MACE-MPA-0 (machine-learned potential) predicts that K2PtH6 (space group Fm-3m) has a volume of 15 Å³ per atom.
r2SCAN predicts that GaB₃N₂P₂ (space group #25) has a hole eff. mass (directional harmonic avg.) of 0.429 mₑ.
PBEsol gives Ba₃ZrTi₂O₉ (space group #25) (P = 2.5 GPa) a longest O bond length in the first coordination shell of 2.117 Å and a relative change in volume ΔV/V_0 of -1.649 %.
PET-MAD-S 1.6 (machine-learned potential) predicts that CsAuCuCl3 (space group Ama2) has a volume of 29 Å³ per atom.
PBEsol gives Ge₃SiC₂ (space group #156) (P = 3 GPa) a DOS near E_F (about ±0.2 eV) of 0.319 states/eV per atom.
PBEsol predicts that BaPd₂As₂ (space group #123) has an out-of-plane (c-axis) ρλ product of 34.99 10⁻¹⁶ Ω m².
LDA predicts that Co₆ZnGeC₂ (space group #123) has a stiffness matrix element C33 of 480.9 GPa and a stiffness matrix element C44 of 76.04 GPa.
PBEsol gives SnSi₄C₅ (space group #156) ((0001) biaxial strain, ε_∥ = +1.6%, ε_⊥ = 0) a strain-induced change in total energy of 9.013 meV atom⁻¹ and a mean biaxial stress (tension positive) of 7.745 GPa.